Q: What does r²SCAN on PBEsol geometries give for Ni$_{5}$Al$_{3}$ as a non-crystalline solid (melt-quenched, aligned starting moments) (remark: this functional tends to overestimate metals' moments; a learned potential made the glass)?
A: The average size of the atomic magnetic moments is 0.01 Bohr magnetons and the largest local magnetic moment magnitude is 0.22 Bohr magnetons.

Q: What does hybrid DFT (HSE06) give for the (Al$_{Hf}$ + Si$_{Hf}$) complex in polar orthorhombic hafnia (space group Pca2$_{1}$) (charge 0, spin 1/2, about C1 symmetry, nucleus: O with 1 Si at 1.67 Å and 2 Hf at 2.22 to 2.33 Å, 2.67 Å from the atom with the most spin) (remark: a lower, rearranged state exists; the electron may be partly the host's own)?
A: The ¹⁷O A-tensor eigenvalue of smallest magnitude is 1.01 MHz, the ¹⁷O HFC principal value A$_{ii}$ (second largest in magnitude) is 1.13 MHz, the oxygen-17 hyperfine interaction tensor eigenvalue farthest from zero is -9.12 MHz and the core-polarization contribution to the ¹⁷O isotropic hyperfine coupling constant is 2.49 MHz.

Q: What does HISS give for the (Ga$_{Ge}$ + S$_{Ge}$) complex in germanium (spin-polarized, total moment 1 μB at charge state 0 and 0 μB at charge state -1) (remark: it has rearranged away from the named sites; this method missed its lab check)?
A: The transition level ε(−1/0) measured from the VBM is 0.88 eV and the transition level ε(−1/0) measured down from the CBM is 0.18 eV.

Q: What does rev-vdW-DF2 give for SiH$_{3}$SiHSiH$_{3}$/iPr-amd-covered CoSi$_{2}$(111) (Si-terminated, 1.3 iPr-amd/nm²) (1.49 nm² cell, iPr-amd: N,N'-diisopropylacetamidinate) (remark: an adsorbed state may be short-lived)?
A: The Bader charge on the adsorbate (net) is -0.15 e, the Δφ on adsorption is 0.23 eV and the top harmonic vibrational frequency of the adsorbed species is 2127 cm⁻¹.

Q: What does HISS give for H_i in a-In-Al-Zn-O (In:Al:Zn = 3:1:2) (remark: a learned potential made the glass; not checked against measurements)?
A: The standard deviation over sites of the lowest single-hop barrier for proton transfer to another O, charge +1 is 0.30 eV.

Task: estimate the RPBE result for Th diffusion along the Σ3 (111)[1-10] symmetric tilt grain boundary in fcc Ir (remark: the same calculation in r2SCAN missed its lab check).
Answer: [1$\bar{1}$0] diffusion activation energy, migration plus any defect formation 2.57 eV, [11$\bar{2}$] diffusion activation energy, migration plus any defect formation 2.57 eV, change in diffusion activation energy from bulk to boundary (direction of lowest activation energy) -0.29 eV and ΔQ + E$_{seg}$ for the direction of lowest activation energy, with ΔQ = Q$_{gb}$ − Q$_{bulk}$ -0.47 eV

Task: estimate the DD-PBE0 on HSE06 geometries result for Zn on Si's site in 3C-SiC (space group F-43m) (3C polytype, charge +1, spin 3/2, about Td symmetry, nucleus: C with 4 Si at 1.88 to 1.89 Å, 6.02 Å from the atom with the most spin, mean of 12 alike).
Answer: ¹³C Fermi contact term a 0.36 MHz, dipolar ¹³C hyperfine coupling constant T (A∥ = a$_{iso}$ + 2T) 0.47 MHz and Voronoi spin population of the atom 0.012 electrons

Q: What does hybrid DFT (HSE06) give for interstitial Cr in Pb2ZrTiO6 (space group R3m) (remark: a lower state may be missing; less sure for a partly filled d or f shell; the host's gap is unsure; a less sure level; this method missed its lab check)?
A: The transition level ε(0/+1) measured from the VBM is 3.42 eV and the transition level ε(0/+1) measured down from the CBM is 0.50 eV.

Q: What does LAK on r²SCAN geometries give for a Zn atom (neighbours O at 1.97, 2.01, 2.02 and 2.24 Å; nearest metal Ga at 2.97 Å; 2.05 Å from the defect) at an O vacancy holding one H (charge 0; as H on metal; the missing O was bonded to 1 In, 2 Ga and 1 Zn; nearest metals Ga at 1.9 Å, Zn at 2.1 Å, Ga at 2.5 Å, In at 2.7 Å and Ga at 3.3 Å) in amorphous In-Ga-Zn oxide (In:Ga:Zn = 2:3:1) (remark: not checked against measurements; a learned potential made the glass; it may ionize in a larger cell; the isotropic part lacks core polarization; this form is never the stable one in HSE06)?
A: The isotropic ⁶⁷Zn hyperfine coupling constant is 151 MHz, the ⁶⁷Zn HFC tensor principal value of least magnitude is 145 MHz, the intermediate-magnitude principal value of the ⁶⁷Zn hyperfine tensor is 147 MHz and the ⁶⁷Zn hyperfine tensor eigenvalue of greatest magnitude is 161 MHz.

Q: What does r²SCAN+rVV10//rev-vdW-DF2 give for CH$_{2}$CHCHCH$_{2}$* dissociation to CH$_{2}$CHCHCH* + H* on the HfN(100) surface exposing both Hf and N (remark: the same calculation in rev-vdW-DF2 missed its lab check)?
A: The E$_{TS}$ − E$_{IS}$, with the adsorbed reactant as initial state is 1.79 eV and the apparent activation energy relative to the gas-phase reactant is -1.17 eV.

Task: estimate the hybrid DFT (HSE06) result for B on Mg's site next to Li on Mg's site in MgO (space group Fm-3m) (charge +1, spin 1/2, about Cs symmetry, nucleus: Mg with 6 O at 2.04 to 2.14 Å, 2.14 Å from the atom with the most spin, mean of 2 alike) (remark: HSE06, which gave the structure, may spread the hole too far).
Answer: ²⁵Mg quadrupolar coupling constant C$_{Q}$ 3.45 MHz, electric field gradient asymmetry parameter 0.67, Voronoi spin population of the atom -0.006 electrons, atomic s spin population ρ$_{s}$ (PAW sphere) -0.001 electrons, PAW-sphere p spin population of the atom -0.001 electrons and d contribution to the site's PAW-sphere spin magnetisation -0.001 electrons

Q: What does DFT (PBEsol) give for Cu_6/InP(110) (clean surface) (lowest total energy among the structures sampled, no cluster-surface reaction) (remark: the same calculation in r2SCAN+rVV10 missed its lab check; may include a change of the surface itself; an atom lies within the surface; rests on an intact structure that is metastable against reacting with the surface; the flat form isn't level)?
A: The E$_{f}$/atom, referenced to the bulk metal is 0.72 eV.

Q: What does rev-vdW-DF2 give for CH$_{3}$NCH$_{2}$ adsorbed on the Si-terminated NbSi$_{2}$(10$\bar{1}$2) surface precovered with 13.7 Si atoms/nm² (simulation cell of 1.53 nm² in the surface plane) (remark: the surface itself rearranges; the layer rearranges into a lower form than its reference)?
A: The Bader charge on the adsorbate (net) is -1.36 e, the Δφ on adsorption is -0.27 eV and the top harmonic vibrational frequency of the adsorbed species is 2990 cm⁻¹.

Q: What does HISS give for an interstitial N2 molecule in amorphous Ga-Zn oxide (Ga:Zn = 5:1) (mean over sites beside voids, Fermi level at the conduction band minimum, against N2 gas) (remark: a learned potential made the glass; not checked against measurements; without dispersion)?
A: The E$_{f}$ (q = 0) is 1.23 eV.

Q: What does HSE06-D3(BJ)//r²SCAN+rVV10 give for the reaction Ti(SCH3)* + CH3SH(g) → Ti(SCH3)2* + H* (on O) at a top Ti atom (originally bonded to 5 O) on bare rutile TiO2(110) (1.15 nm² cell) (remark: not checked against measurements; a state may be metastable; sensitive to the slab's thickness)?
A: The energy of reaction for ligand uptake is -0.47 eV.

Q: What does PBEsol ΔSCF on r²SCAN+rVV10 geometries give for a C atom (bonded to H, C and N; 2.9 Å above the adsorbate-free surface's top heavy atom) of intact adsorbed imidazole on hydroxylated ($\bar{1}$11) face of monoclinic-phase ZrO$_{2}$ bearing 4.5 bridging OH groups per square nanometer (adsorbed at a surface density of 0.75 × 10¹⁴ per cm²) (remark: its lab check passed, but had no case like this)?
A: The E$_{B}$(C 1s) (adsorbate-free surface E$_{vac}$ = 0, calibrated to one experimental line) is 291.09 eV.

Q: What does LAK on r²SCAN geometries give for an O atom (bonded to 1 In, 1 Ga and 1 Zn; 3.11 Å from the defect) at interstitial H (charge -1; as a hydroxyl; nearest metals Zn at 2.6 Å, Zn at 2.6 Å, In at 2.6 Å, In at 2.8 Å and In at 2.8 Å) in amorphous InGaZnO_x (In/Ga/Zn molar ratio 2/1/3) (remark: such values missed their lab check; a learned potential made the glass; it may ionize in a larger cell; metals trap two of the electrons, and in HSE06 such forms are almost never as stable as charge +1; includes a lasting rearrangement of the glass)?
A: The nuclear quadrupole coupling constant C_Q of ¹⁷O is 4.88 MHz.

Task: estimate the DFT (PBEsol) result for the band of the Si-H stretch of SiH bonded to three Si (2 modes per cell) beside the reacting site before the step SiHCl3(g) → SiHCl2* + Cl* (at two neighbouring top atoms (bare Si and bare Si)) on otherwise H-covered Si(111) (1.2 nm² cell).
Answer: mean harmonic wavenumber weighted by IR intensity 2090 cm⁻¹

Task: estimate the r²SCAN-D4//ωB97X-D3(BJ) result for the gas-phase conversion of W(CH$_{3}$O)Cl$_{4}$ to W(CH$_{3}$O)$_{2}$Cl$_{3}$ via protonolysis by CH$_{3}$OH with release of HCl (remark: the same calculation in ωB97M-V missed its lab check on activation energies; the saddle lies below the separated products; strong spin-orbit coupling is left out).
Answer: H(TS) − H(separated reactants) at 298 K on the doublet (S = 1/2) surface -33.3 kJ mol⁻¹

Q: What does r²SCAN with HSE06 band edges give for a Hf$_{Zn}$ center in ordered ZnSe$_{0.25}$S$_{0.75}$ (space group P$\bar{4}$3m) (chemically ordered alloy)?
A: The 0–0 transition energy for hole capture starting from charge state +1 is 2.04 eV, the Franck–Condon shift for hole capture at charge +1 is 0.29 eV, the avg. phonon energy (h⁺ capture at q = +1) is 32 meV, the lower limit of the Huang-Rhys parameter for hole capture at q = +1 is 9.1, the classical energy barrier for hole capture by multiphonon emission at charge +1 is 2.63 eV and the full width at half maximum of the emission band at 300 K for hole capture at charge +1 is 0.31 eV.

Q: What does rev-vdW-DF2 give for the band of the umbrella of CH3 bonded to Si (2 modes per cell) at the reacting site after the step O-H* + SiMe3(OEt) → O-SiMe2(OEt)* + CH4 on α-cristobalite SiO$_{2}$(101) slab bearing 4.9 single silanols (≡Si-OH) per square nanometer of surface (lateral cell size 1.6 nm²) (remark: not checked against measurements; the product may have lower forms)?
A: The per-cell infrared absorption intensity for light polarized normal to the surface is 34 km/mol.

Task: estimate the hybrid DFT (HSE06) result for the (Ca$_{Ga}$ + Va$_{Ga}$) complex in gallium nitride (spin-polarized, total moment 1 μB at charge state +1 and 0 μB at charge state 0) (remark: the same atoms are lower as another defect; such energies were too low in their lab check).
Answer: E$_{em}$^vert (e⁻ capture, initial q = +1) 1.59 eV, E$_{opt}$ (vertical), electron photoionization to the conduction band from charge 0 2.84 eV, E$_{em}$^vert (h⁺ capture, initial q = 0) 0.37 eV and vertical photoionization energy for hole emission from charge state +1 1.62 eV

Q: What does DFT (PBEsol) give for randomly placed F atoms on N sites in TiN (space group Fm-3m) (12.0 per 100 lattice sites, or 24% of the N sites)?
A: The density of states at the Fermi level is 0.48 states/(eV atom).

Q: What does RPBE give for In at the Mo(110)/TiN(111) coincidence interface with Ti-terminated TiN (0.98 nm² of interface per solute atom, surface cell ratio 14:13, relative rotation 0.8°, residual TiN strain 0.2% / -2.7%) (remark: the same calculation in r2SCAN missed its lab check; an idealized interface, with no sites tried inside the TiN)?
A: The Rice-Wang embrittlement energy per solute atom, signed negative for embrittlers and positive for cohesion enhancers, solute ending up on the Mo fracture surface is -1.58 eV.